Computed values

| crystal | symmetry | expt. | functional | result |
|---|---|---|---|---|
| Cu2HgSiSe4 | I-42m, No. 121 | Cu2HgSiSe4 (wurtz-stannite, Pmn21): density 6.248 g/cm³ (300 K, X-ray) | r²SCAN+rVV10 | density 6.28 g/cm³; energy above competing phases -3 meV/atom; cohesive energy 3.41 eV/atom |
| HfGe2O6 | P-31m | - | r²SCAN+rVV10 | density 7.54 g/cm³; energy above competing phases 33 meV/atom; cohesive energy 6.07 eV/atom |
| Lu2Mo4O15 | P21/c | - | DFT-r2SCAN | density 5.00 g/cm³; energy above competing phases -2 meV/atom; cohesive energy 6.10 eV/atom |
| alpha-Bi2O2(SeO3) | - | - | r²SCAN+D4 | density 7.54 g/cm³; energy above competing phases -52 meV/atom |
| Ag2BeSnS4 | I-42m, No. 121 | - | DFT-r2SCAN | density 4.63 g/cm³; energy above competing phases 35 meV/atom |
| CeNiGa | P-62m, No. 189 | - | DFT-r2SCAN | density 8.29 g/cm³; energy above competing phases -47 meV/atom; cohesive energy 4.42 eV/atom; states at Fermi level 0.64 per eV per atom |
| ordered Mg0.2Cd0.8Se | I-4, No. 82 | - | r²SCAN+rVV10 | density 5.17 g/cm³; energy above competing phases 6 meV/atom; cohesive energy 2.93 eV/atom |
| ordered Hg0.25Zn0.75S | Pmn2_1, No. 31 | - | DFT-r2SCAN | density 5.19 g/cm³; energy above competing phases 16 meV/atom; cohesive energy 2.87 eV/atom |
| chalcopyrite ZnSnP2 | I-42d, No. 122 | density 4.52 g/cm³ (chalcopyrite, 298 K, X-ray) | DFT-r2SCAN | density 4.52 g/cm³; energy above competing phases -26 meV/atom; cohesive energy 3.15 eV/atom |
| B3 CaTe | - | CaTe (B1, Fm-3m): density 4.33 g/cm³; CaTe (Fm-3m): cohesive energy 662 kJ/mol, or 3.43 eV per atom (heats of formation) | r²SCAN+rVV10 | density 3.19 g/cm³; cohesive energy 3.96 eV/atom |
| Nd2NCl | P6_3/mmc, No. 194 | - | DFT-r2SCAN | density 6.82 g/cm³; energy above competing phases -33 meV/atom; states at Fermi level 0.20 per eV per atom |
| Y9Mg4Co | P6_3/mmc, No. 194 | - | DFT-r2SCAN | density 4.00 g/cm³; energy above competing phases -12 meV/atom; cohesive energy 3.57 eV/atom; states at Fermi level 0.67 per eV per atom |